Computed values

hexagonal niobium disilicide, (11-20)-oriented surface, 4.0 Å thick by PBEsol -> density of states within about 0.2 eV of the Fermi level 0.608 states/eV per atom
CSi3Sn2 (#8), (010)-oriented surface, 3.8 Å thick by PBEsol -> surface energy 0.84 J/m²